Simulation summary

| crystal | symmetry | method | result |
|---|---|---|---|
| Cu6YO8 | Fm-3m, no. 225 | r²SCAN | average volume of yttrium atoms by Bader partitioning 11.2 Å3; average volume of copper atoms by Bader partitioning 14.1 Å3; average volume of oxygen atoms by Bader partitioning 11.9 Å3 |
| AlScSr2Se5 | Cmc21, no. 36 | r2SCAN+rVV10 | average volume of strontium atoms by Bader partitioning 19.1 Å3; average volume of scandium atoms by Bader partitioning 10.9 Å3; average volume of aluminum atoms by Bader partitioning 6.1 Å3; average volume of selenium atoms by Bader partitioning 35.0 Å3 |
| CuAg2TeSe4 | I-4, no. 82 | r2SCAN+rVV10 | average volume of silver atoms by Bader partitioning 23.2 Å3; average volume of copper atoms by Bader partitioning 14.9 Å3; average volume of tellurium atoms by Bader partitioning 28.7 Å3; average volume of selenium atoms by Bader partitioning 29.2 Å3 |
| MgZrIn | Amm2 | r²SCAN | average volume of magnesium atoms by Bader partitioning 8.9 Å3; average volume of zirconium atoms by Bader partitioning 23.2 Å3; average volume of indium atoms by Bader partitioning 33.3 Å3 |
| LuCuAl | P-62m | r²SCAN | average volume of lutetium atoms by Bader partitioning 15.3 Å3; average volume of copper atoms by Bader partitioning 23.2 Å3; average volume of aluminum atoms by Bader partitioning 15.0 Å3 |
| Fe4HfB2 | P42/mnm, no. 136 | r²SCAN | average volume of hafnium atoms by Bader partitioning 12.4 Å3; average volume of iron atoms by Bader partitioning 10.8 Å3; average volume of boron atoms by Bader partitioning 10.0 Å3 |
| Cr9Ga3BaO19 | P63mc, no. 186 | r2SCAN+U | average volume of barium atoms by Bader partitioning 21.1 Å3; average volume of gallium atoms by Bader partitioning 8.6 Å3; average volume of chromium atoms by Bader partitioning 7.6 Å3; average volume of oxygen atoms by Bader partitioning 11.6 Å3 |
| ZrCuKTeSe2 | Cmcm, no. 63 | r2SCAN+rVV10 | average volume of potassium atoms by Bader partitioning 21.4 Å3; average volume of copper atoms by Bader partitioning 14.3 Å3; average volume of zirconium atoms by Bader partitioning 14.0 Å3; average volume of tellurium atoms by Bader partitioning 37.5 Å3; average volume of selenium atoms by Bader partitioning 35.2 Å3 |
| Sr3Cu2Sb4 | C2/m | r2SCAN+rVV10 | average volume of strontium atoms by Bader partitioning 20.6 Å3; average volume of copper atoms by Bader partitioning 20.2 Å3; average volume of antimony atoms by Bader partitioning 38.4 Å3 |
| ScNi4Ga2Al | R-3m | r²SCAN | average volume of scandium atoms by Bader partitioning 9.6 Å3; average volume of nickel atoms by Bader partitioning 14.6 Å3; average volume of gallium atoms by Bader partitioning 13.5 Å3; average volume of aluminum atoms by Bader partitioning 6.2 Å3 |
| CuCo2F9 | C2 | r2SCAN+U | average volume of copper atoms by Bader partitioning 7.0 Å3; average volume of cobalt atoms by Bader partitioning 7.0 Å3; average volume of fluorine atoms by Bader partitioning 14.4 Å3 |
| C18H12CuS12 | P-1, no. 2 | r2SCAN+rVV10 | average volume of copper atoms by Bader partitioning 13.8 Å3; average volume of carbon atoms by Bader partitioning 9.3 Å3; average volume of hydrogen atoms by Bader partitioning 6.0 Å3; average volume of sulfur atoms by Bader partitioning 23.5 Å3 |
| C9H10EuNO12 | P-1, no. 2 | r2SCAN+rVV10 | average volume of nitrogen atoms by Bader partitioning 12.8 Å3; average volume of hydrogen atoms by Bader partitioning 2.2 Å3; average volume of europium atoms by Bader partitioning 14.6 Å3; average volume of carbon atoms by Bader partitioning 7.1 Å3; average volume of oxygen atoms by Bader partitioning 16.6 Å3 |
| AuNiMn2N | P4/mmm, no. 123 | r²SCAN | average volume of manganese atoms by Bader partitioning 10.0 Å3; average volume of nickel atoms by Bader partitioning 10.9 Å3; average volume of gold atoms by Bader partitioning 21.7 Å3; average volume of nitrogen atoms by Bader partitioning 9.3 Å3 |
| Pd4Ca2Ge3Si | P-4m2, no. 115 | r²SCAN | average volume of calcium atoms by Bader partitioning 13.8 Å3; average volume of palladium atoms by Bader partitioning 21.2 Å3; average volume of germanium atoms by Bader partitioning 18.4 Å3; average volume of silicon atoms by Bader partitioning 16.5 Å3 |
| PuTlBr6 | R-3, no. 148 | r2SCAN+rVV10 | average volume of thallium atoms by Bader partitioning 33.5 Å3; average volume of plutonium atoms by Bader partitioning 17.9 Å3; average volume of bromine atoms by Bader partitioning 35.2 Å3 |
| Bi2Sc5Sb2 | Cmce, no. 64 | r²SCAN | average volume of scandium atoms by Bader partitioning 13.3 Å3; average volume of bismuth atoms by Bader partitioning 42.4 Å3; average volume of antimony atoms by Bader partitioning 36.2 Å3 |
| NiSrF5 | P212121, no. 19 | r2SCAN+U | average volume of strontium atoms by Bader partitioning 16.5 Å3; average volume of nickel atoms by Bader partitioning 7.0 Å3; average volume of fluorine atoms by Bader partitioning 12.8 Å3 |
| CoHgCl4 | P-42c, no. 112 | r2SCAN+U+rVV10 | average volume of mercury atoms by Bader partitioning 24.4 Å3; average volume of cobalt atoms by Bader partitioning 12.8 Å3; average volume of chlorine atoms by Bader partitioning 30.6 Å3 |
| Au2Ca3Ge4 | C2/m, no. 12 | r²SCAN | average volume of calcium atoms by Bader partitioning 14.5 Å3; average volume of gold atoms by Bader partitioning 29.9 Å3; average volume of germanium atoms by Bader partitioning 25.6 Å3 |
| V3Ta3Sb2 | R32, no. 155 | r²SCAN | average volume of tantalum atoms by Bader partitioning 17.3 Å3; average volume of vanadium atoms by Bader partitioning 12.1 Å3; average volume of antimony atoms by Bader partitioning 22.5 Å3 |
| IrInCu2O6 | C2/c, no. 15 | r2SCAN+U | average volume of copper atoms by Bader partitioning 11.3 Å3; average volume of indium atoms by Bader partitioning 11.9 Å3; average volume of iridium atoms by Bader partitioning 11.1 Å3; average volume of oxygen atoms by Bader partitioning 12.1 Å3 |
| AmBa4O5 | I4, no. 79 | r²SCAN | average volume of barium atoms by Bader partitioning 24.8 Å3; average volume of americium atoms by Bader partitioning 21.9 Å3; average volume of oxygen atoms by Bader partitioning 16.4 Å3 |
| C11H11I2N5O4 | C2/c, no. 15 | r2SCAN+rVV10 | average volume of carbon atoms by Bader partitioning 7.3 Å3; average volume of hydrogen atoms by Bader partitioning 6.0 Å3; average volume of oxygen atoms by Bader partitioning 18.6 Å3; average volume of nitrogen atoms by Bader partitioning 14.1 Å3; average volume of iodine atoms by Bader partitioning 39.4 Å3 |